Calculated properties

wurtzite AlN(0001) slab between two RuAl(110) contacts held at equal potential, 8 cation planes thick, CsCl-type RuAl strained to fit the film, abrupt single-domain model, polarized from bottom to top, with one N vacancy in the outermost layer at the bottom interface, one per 83 Å², neutral cell
functional: r²SCAN+rVV10
remark: not checked against measurements; the electrode is strained by up to 6.2%; an electrode reconstructed
defect formation energy of the vacancy (chemical potential from N2 at 0 K, no correction applied): 2.46 eV
number of electrons donated by the defect to the bottom electrode's own atoms (Bader analysis): 1.43
defect-induced change in total Bader electron population of the top electrode's host atoms: -0.08

initially bare α-quartz SiO2(0001), closed by siloxane bridges, after replacing 1.4 O per nm² by S, 1.44 nm² cell
functional: r²SCAN+rVV10
remark: from a provisional projection
average ICOHP of the S-Si bonds for added S coordinated to 2 Si: -7.64 eV
ICOBI-derived mean bond order of S–Si bonds formed by added S having 2 Si in the first coordination shell: 0.94

alpha-aluminium oxide, Tc dopant on an Al site (TcAl), charge 0, spin 1, about C1 symmetry, nucleus: O with 3 Al at 1.83 to 1.98 Å and 1 Tc at 2.00 Å, 2.0 Å from the atom with the most spin
functional: HSE
¹⁷O principal hyperfine coupling constant (smallest in magnitude): -2.21 MHz
intermediate-magnitude principal value of the ¹⁷O hyperfine tensor: -5.13 MHz
¹⁷O HFC principal value A_ii (greatest in magnitude): 5.62 MHz
core contribution to the ¹⁷O Fermi contact term: 3.30 MHz

gallium(III) nitride, Ga vacancy defect next to a Sc dopant on a Ga site (VGa–ScGa), net charge -1, S = 1 spin state, roughly Cs-symmetric
functional: r²SCAN on HSE06 geometries
integrated spin density summed over all Ga sites: -0.04 electrons
integrated spin density summed over all N sites: 2.03 electrons
integrated spin density summed over all Sc sites: 0.01 electrons

bare, unpassivated (110) GaAs, surface Ga atom (bonded to 3 As, and to N of the adsorbate; 0.2 Å below the adsorbate-free surface's top heavy atom) beside intact adsorbed SiH(NMe2)3, θ = 0.74 nm⁻²
functional: r²SCAN on r²SCAN+rVV10 geometries
Ga Bader charge (ground state): 0.84 e
final-state partial charge on Ga from Bader analysis, including the charge of the core hole: 0.80 e

LaF3 (0001), ligand transfer F* + Zn(C2H5)2 → C2H5* + ZnF(C2H5), which hands C2H5 to a top La atom (originally bonded to 9 F), A = 1.33 nm² per surface cell
functional: RPBE//r²SCAN+rVV10
remark: not checked against measurements
adsorption energy of the unreacted molecule (negative = exothermic): 0.47 eV
reaction energy from the separated reactants to the separated products: 2.10 eV
energy of reaction from the isolated reactants to the adsorbed products, without desorption: 1.88 eV
desorption energy (E_des) of the gas-phase product: 0.21 eV

clean Au(111) single-crystal surface, ordered monolayer of the sulfonic acid C6H6O3S (R-SO3H → RSO3* + ½ H2, R = phenyl)
functional: BEEF-vdW on rev-vdW-DF2 geometries
remark: not checked against measurements; without the herringbone reconstruction; a small difference, which magnifies errors
reaction energy per additional molecule as coverage goes from 3.43 to 3.92 nm⁻² (negative if favourable): -0.5 eV
reaction energy per additional molecule as coverage goes from 3.92 to 4.58 nm⁻² (negative if favourable): -0.4 eV

CCHCHCHCCC(ads) → CCHCHCHC(ads) + C2(ads) on mixed-terminated (Al/Ru) RuAl(110)
functional: harmonic transition-state theory on rev-vdW-DF2
remark: this method missed its lab check on barriers
log10 of the forward rate constant in s⁻¹ at 200 °C: 6.4
log10 of the forward rate constant in s⁻¹ at 300 °C: 7.5
log10 of the forward rate constant in s⁻¹ at 400 °C: 8.4
log10 of the site-normalized backward rate constant in s⁻¹ at unit coverages, 300 °C: 4.9

c-indium sesquioxide, interstitial F atom next to a Ga dopant on an In site (F_i–Ga_In), charge 0, spin 1/2, on the In site with 6 O at a mean 2.18 Å, about C1 symmetry, nucleus: F with 2 In at 2.11 to 2.14 Å and 1 O at 2.34 Å, part of the defect, 2.34 Å from the atom with the most spin
functional: r²SCAN on HSE06 geometries
remark: in a test radical the isotropic part was over 25% off the all-electron value
a_iso(¹⁹F): 103 MHz
axial component b of the fluorine-19 hyperfine interaction (A∥ = a_iso + 2b): 119 MHz

HfZrO4 (space group Pc), Ta on Hf's site next to Y on Hf's site, polar orthorhombic phase, Hf and Zr in alternate (001) planes, charge +1, spin 1/2, about C1 symmetry, nucleus: Hf with 7 O at 2.03 to 2.22 Å, 2.21 Å from the atom with the most spin
functional: HSE
remark: a lower, rearranged state exists; the isotropic part lacks core polarization
¹⁷⁷Hf isotropic hyperfine parameter a_iso: -22.4 MHz
axial part (A∥ − A_iso)/2 of the ¹⁷⁷Hf hyperfine tensor: -0.74 MHz

Cl-doped amorphous In-Ga-O (one Cl_O, In:Ga = 3:1), charge +1, as a chloride ion, with Cl bonded to In at 2.52 Å, In at 2.55 Å, In at 2.78 Å
functional: r²SCAN
remark: a learned potential made the glass
highest harmonic LVM wavenumber of the defect in a rigid host: 266 1/cm
Bader partial charge on that chlorine: -0.66 e

NiSi (space group Pnma), H-O pair (interstitial H and O off-centre on a vacant Ni site), MnP type structure, 96-site supercell, 4.38 Å apart, sharing no host neighbours, H beside 3 Ni and 2 Si, O beside 3 Si
functional: RPBE on rescaled r²SCAN geometries
remark: not checked against measurements; may include binding to the vacancy beside O
binding energy of the complex (positive if association is favoured): 0.022 eV

rhombohedral Bi2Se3 (space group R-3m), Pt on Bi's site, with the pure elements as reservoirs
functional: rev-vdW-DF2 with HSE06 band edges
remark: not checked against measurements
formation energy with the Fermi level at midgap: 1.01 eV
stable charge state q at midgap E_F: 1 e

gas-phase addition of SiH2Cl2 to VOCl3 to form V(SiH2ClO)Cl4
functional: r²SCAN-D4//ωB97X-D3(BJ)
remark: not checked against measurements
enthalpy change of the reaction at 298 K: 46.4 kJ mol⁻¹

luzonite Ga3AlAs4 (space group P-43m), Ti on Ga's site, an ordered alloy
functional: r²SCAN with HSE06 band edges
remark: such peaks were too low in GaN; this method missed its lab check on levels
emission maximum assuming radiative electron capture by a center of charge +1: 0.93 eV

adsorbate-free InSb(110), reaction Ga(C2H5)3(g) → Ga(C2H5)2* + C2H5* (dissociative adsorption; Ga(C2H5)2 goes to the Sb atom and C2H5 to the In atom) at two bonded surface atoms (bare In and bare Sb), lateral cell area of 1.80 nm²
functional: HSE06-D3(BJ)//r²SCAN+rVV10
remark: r2SCAN+rVV10 missed its lab check on barriers
activation barrier relative to the adsorbed state: 0.27 eV
TS energy vs. separated reactants: -0.82 eV
reverse activation barrier E_a(rev): 0.51 eV
overall energy barrier (largest rise from any state to a later one): 0.27 eV

amorphous InZnO_x (In/Zn = 5/1), Zn atom (bonded to 4 O; 3.37 Å from the defect) at interstitial H (charge -1; as a hydroxyl; nearest metals In at 2.6 Å, In at 3.0 Å, In at 3.0 Å, In at 3.3 Å and In at 3.3 Å)
functional: r²SCAN
remark: not checked against measurements; a learned potential made the glass; the structure isn't a minimum in HSE06; it may ionize in a larger cell; metals trap two of the electrons, and in HSE06 such forms are almost never as stable as charge +1; includes a lasting rearrangement of the glass; without the cell's charged background, about 0.2 eV higher per unit of positive charge; with the core hole its sign may differ
initial-state chemical shift of the Zn 1s binding energy from its mean in the defect-free film: 0.21 eV
initial-state chemical shift of the Zn 1s XPS binding energy from the same atom's defect-free value: 0.11 eV

magnesia, Cu dopant on a Mg site (CuMg), charge +1, spin 1, about Oh symmetry, nucleus: Mg with 6 O at 2.08 to 2.11 Å, 2.98 Å from the atom with the most spin, mean of 12 alike
functional: HSE
remark: the isotropic part lacks core polarization
isotropic part of the ²⁵Mg hyperfine tensor: 0.44 MHz
axial component b of the ²⁵Mg hyperfine tensor (A_∥ = A_iso + 2b): -0.12 MHz

ruthenium oxide (space group P4_2/mnm), one He atom captured by the O monovacancy, He coordination: 3 Ru + 1 O
functional: PBEsol on rescaled r²SCAN geometries
remark: not checked against measurements; run without spin, though r2SCAN would give the crystal moments
binding energy of interstitial helium to the vacancy excluding ZPE (positive for attraction): 1.15 eV

amorphous Si3N4 with 4.3 NH2 and 4.3 NH per nm², gain peak (mostly the antisymmetric C-H stretch of CH3 bonded to Si) in the infrared difference spectrum (after less before, reacting groups only, field normal to the surface, 20 cm-1 line width) of the step N-H* + SiMe3(NMe2) → N-SiMe3* + HNMe2, 1.2 nm² cell
functional: r²SCAN+rVV10
remark: such values missed their lab check in r2SCAN+rVV10; one small patch, and a learned potential made the glass; the product may have lower forms
harmonic frequency: 3077 1/cm

ruthenium metal (space group P6_3/mmc), Mo_Ru-O_i pair, 96 atoms in the defect-free supercell
functional: r²SCAN
remark: not checked against measurements
binding energy E_b in the most energetically favorable arrangement identified (positive values indicate attraction): 0.496 eV

amorphous oxide with a metal composition of In:Ga:Zn = 1:2:1, O atom (bonded to 2 Ga and 1 Zn; 2.66 Å from the defect) at an O vacancy holding one H (charge -1; as H on metal; the missing O was bonded to 1 In and 2 Ga; nearest metals Ga at 1.9 Å, Ga at 1.9 Å, Zn at 3.0 Å, Ga at 3.1 Å and Ga at 3.2 Å)
functional: LAK on r²SCAN geometries
remark: such values missed their lab check; a learned potential made the glass; it may ionize in a larger cell; metals trap two of the electrons, and in HSE06 such forms are almost never as stable as charge +1; includes a lasting rearrangement of the glass; the sign means little, as η is near 1
¹⁷O quadrupole coupling C_Q (eQV_zz/h): -4.94 MHz

amorphous Al2O3 on amorphous InGaZnO4, O vacancy with added H (charge +3; 3.4 Å into the amorphous Al2O3 from the interface; nearest its centre are H at 0.0 Å, O at 1.0 Å and O at 1.5 Å) in a stack
functional: PBEsol on HSE06 geometries
remark: atoms' shifts narrowly missed their lab check; one small model of the interface; includes a wider rearrangement of the stack; atoms move off their sites; the passivant doesn't stay bonded at the defect
initial-state Al 2p core-level shift (CLS) in binding energy due to the defect for a single atom at 2.7 Å from its centre (lower in value of 2 inequivalent sites there): 0.14 eV
initial-state Al 2p core-level shift (CLS) in binding energy due to the defect for a single atom at 2.7 Å from its centre (higher in value of 2 inequivalent sites there): 0.89 eV
initial-state O 1s core-level shift (CLS) in binding energy due to the defect for a single atom at 2.9 Å from its centre (lower in value of 2 inequivalent sites there): 0.44 eV
initial-state O 1s core-level shift (CLS) in binding energy due to the defect for a single atom at 2.9 Å from its centre (higher in value of 2 inequivalent sites there): 1.13 eV
change in initial-state O 1s binding energy caused by the defect at one atom 3.0 Å from its centre: 0.71 eV
change in initial-state O 1s binding energy caused by the defect at one atom 3.1 Å from its centre: 0.48 eV

isolated slab with 6 metal-atom layers built from bulk P42/nmc Hf0.5Zr0.5O2 in the (101) orientation, indexed on a 3.6 × 3.6 × 5.2 Å cell, Hf and Zr in alternate planes, 1×2 cell, bare, doped with 2 Y for Hf and 1 O vacancy per 90 Å² cell, dopants in the outermost cation layer at the face with the lower vacuum level before doping
functional: LDA on r²SCAN+rVV10 geometries
remark: not checked against measurements; the doped film is only metastable
E_sol vs. Y2O3 (bixbyite, consumed) and HfO2 (monoclinic, released): -0.911 eV per Y
doping-induced shift in the vacuum-level offset (high-E_vac side minus low-E_vac side, as assigned before doping): 0.37 eV

reaction Al(C2H5)2(dmap)* → Al(C2H5)(dmap)* + C2H5* on Al/Cu-terminated η2-CuAl(001) (axes b < c < a), dmap: 1-dimethylamino-2-propoxide
functional: harmonic transition-state theory on RPBE//rev-vdW-DF2
remark: the barrier may be too low, as DFT didn't follow the whole path; the barrier may be far too high, as the path may not begin at the reactant's lowest pose
log10 of the forward rate constant in s⁻¹ at 200 °C: 9.2
log10 of the forward rate constant in s⁻¹ at 300 °C: 10.0
log10 of the forward rate constant in s⁻¹ at 400 °C: 10.5
log10 of the site-normalized backward rate constant in s⁻¹ at unit coverages, 300 °C: 4.4
log10 of the reactive uptake coefficient per gas-surface collision at T = 300 °C: -7.2

thermal ALD of MoSi2 on Si-terminated tetragonal MoSi2(112) from MoH2Cp2, then SiHCl3, then H2, doses: 10 Pa for 2 s then 100 Pa for 10 s then 100 Pa for 10 s, with 5 s purges
functional: a mean-field microkinetic model on rev-vdW-DF2 (worse than guessing on published processes)
remark: this model missed its lab check; growth from the precursor alone may be false; the model has no sink for the precursor's carbon, so any that stays limits growth; some by-products' volatility is assumed; no growth of MoSi2; that may be false, as this functional puts deposition too far uphill
net Mo GPC at 200 °C: 0.00 atoms/nm²
net Si GPC at 200 °C: 0.00 atoms/nm²
net Mo GPC at 400 °C: 0.00 atoms/nm²
net Si GPC at 400 °C: 0.00 atoms/nm²

cubic Y2O3 (space group Ia-3), F on O's site next to a vacancy of Y, charge -1, spin 1/2, on the Y site with 6 O at a mean 2.28 Å, about C1 symmetry, nucleus: Y with 6 O at 2.21 to 2.37 Å, 2.28 Å from the atom with the most spin
functional: PBEsol on HSE06 geometries
remark: this charge is never the stable one
net spin within the atom's Voronoi cell: -0.010 electrons

3C-SiC (space group F-43m), Al on Si's site next to C on Si's site, 3C polytype, charge 0, spin 1/2, about Cs symmetry, nucleus: C with 4 Si at 1.88 to 1.89 Å, 2.98 Å from the atom with the most spin, mean of 2 alike
functional: DD-PBE0 on HSE06 geometries
carbon-13 contact hyperfine coupling: 7.67 MHz
¹³C anisotropic hyperfine parameter b (A∥ = a + 2b): 5.86 MHz
net spin within the atom's Voronoi cell: 0.052 electrons

clean NiAl(110) surface after uptake of 8.7 O atoms/nm², A = 0.92 nm² per surface cell
functional: r²SCAN+rVV10
remark: a rebuilt layer, which a real surface needn't reach
mean q_Bader(Al) before modification, lifted surface Al bonded to 2 added O atoms: 2.00 e
mean q_Bader(Al) after modification, lifted surface Al bonded to 2 added O atoms: 2.31 e
initial mean length of the Al–Ni back bonds that survive modification, for surface Al that ends up lifted and bonded to 2 added O: 2.379 angstrom
mean d(Al–Ni) of intact back bonds after modification (lifted surface Al bearing 2 added O): 2.268 angstrom

amorphous InZnO_x (In/Zn = 1/2), Zn atom (bonded to 4 O; 2.55 Å from the defect) at an O vacancy holding two H (charge 0; as two H on metals; the missing O was bonded to 2 In and 2 Zn; nearest metals Zn at 1.9 Å, In at 2.4 Å, Zn at 2.6 Å, In at 2.8 Å and Zn at 3.0 Å)
functional: LAK on r²SCAN geometries
remark: such values missed their lab check; a learned potential made the glass; the sign means little, as η is near 1
nuclear quadrupole coupling constant C_Q of ⁶⁷Zn: -18.1 MHz

boron nitride (space group P6_3/mmc), layered hexagonal structure, (0001)[2-1-10] shear, other stresses relaxed
functional: rev-vdW-DF2
shear component of the Cauchy stress at an imposed shear strain of 14%: 0.32 GPa

amorphous Ga-Zn oxide (Ga:Zn = 5:1), Ga atom (bonded to 4 O; to 5 O without the defect; 3.99 Å from the defect) at an O vacancy (charge +2; the missing O was bonded to 3 Ga; nearest metals Ga at 2.0 Å, Ga at 2.2 Å, Ga at 2.2 Å, Ga at 3.1 Å and Ga at 3.6 Å)
functional: LAK on r²SCAN geometries
remark: such values missed their lab check; a learned potential made the glass
C_Q(⁷¹Ga): -26.7 MHz